DFT results

bare (110)-oriented RuAl surface, ordered monolayer of the thiol C12H26S (R-SH → RS* + ½ H2, R = dodecyl), 5.32 molecules per nm², 2 per cell by rev-vdW-DF2 (remark: r2SCAN+rVV10's magnetism here may be an artefact) -> tail gauche bond count 0 per cell, mean count of surface attachment bonds 2 per molecule, mean molecule–substrate sulfur–ruthenium bond distance 2.35 Å